First-principles data

At the PET-OMat-S (machine-learned potential) level, YCrO3 in R-3c (remark: not the ground state) shows a lowest ω_opt(Γ) (< 0 if imaginary) of -112.4 1/cm.
Experimentally, unstrained Cu2ZnGeS4 (I-42m) has a = 5.342 Å (reported as stannite, Cu/Zn disorder likely, X-ray diffraction). Experimentally, unstrained Cu2ZnGeS4 (stannite, I-42m) has a density of 4.354 g/cm³ (300 K, X-ray). According to HSE06, stannite Cu2ZnGeS4 in I-42m (-1% biaxial strain parallel to (001)) has an a of 5.254 Å, a c lattice constant of 10.86 Å, a theoretical density of 4.358 g/cm³, a mean nearest-neighbour distance of 2.270 Å, a shortest S–X distance (X in the first shell) of 2.239 Å and a maximum distance from S to its first-shell neighbors of 2.356 Å.
At the r2SCAN level, AgCu2PS4 in Pmn2_1 (+1.6% biaxial strain parallel to (001)) shows a static relative permittivity of 9.9.
At the r2SCAN level, NiIn2 in Fm-3m (+2% biaxial strain in the (001) plane) shows a theoretical density of 7.972 g/cm³, a mean nearest-neighbour distance of 2.692 Å, a shortest Ni–X distance (X in the first shell) of 2.692 Å, a maximum distance from Ni to its first-shell neighbors of 2.692 Å and a strain component in the direction normal to (001) of -1.450 %.
At the TASK level, NaGaSbH in P3m1 shows a hole effective mass (harmonic mean over directions) of 0.171 mₑ.
At the rVV10 level, MgNbVO2F8 in Cm shows a formation energy per atom of -3.11 eV atom⁻¹.
According to PBEsol, AgCu2PSe4 in I-42m has a bulk modulus B of 70 GPa.
At the BEEF-vdW level, Ru4NiPdAl4 in Amm2 shows a formation energy per atom of -0.44 eV atom⁻¹.